Calculations on Ga3AlN4 (I-42m) with SCAN yield a calculated widest gap near the Fermi level of 2.698 eV and a calculated gap between filled and empty levels of 2.698 eV. When Al0.25Ga0.75N (alloy, amorphous) is measured, the optical gap is 4.1 eV (film, from transmission cutoff near 300 nm, UV-visible transmission).